r2SCAN molecular dynamics predicts that one impact of a neutral 50 eV Ar atom on amorphous SiO2 with 4.1 Si-CH3 per nm² (incident along the normal, on a line that passes 0.98 Å from H 1.2 Å above the top and 1.54 Å from H 1.4 Å above the top, slab at 0 K) (remark: one trajectory, not a mean; a learned potential made the glass) has a distance of closest approach between the projectile and any C atom of 1.92 angstrom, a distance of closest approach between the projectile and any H atom of 1.65 angstrom, a distance of closest approach between the projectile and any O atom of 1.89 angstrom and a distance of closest approach between the projectile and any Si atom of 1.82 angstrom.